{"compound": "VTiGe2Si2", "space_group": "F222", "method": "DFT-LDA", "density of states N(E) averaged over approximately EF ± 0.2 eV [states/eV per atom]": 0.353}